Computed values

When a Ta atom (bonded to 5 N, and to N of the surface) of intact adsorbed Ta(NMe2)5 on bare β-Si3N4(0001) (coverage 0.67 per nm²) is calculated with r2SCAN ΔSCF on r2SCAN+rVV10 geometries (remark: not checked against measurements; the surface is metastable, as it has a lower form; at best metastable, as a reacted form is lower; less sure for a transition metal in a compound), the initial-state part of the Ta 4f7/2 shift (relative to Ta bonded to 5 N in gaseous Ta(NMe2)5) is 3.20 eV.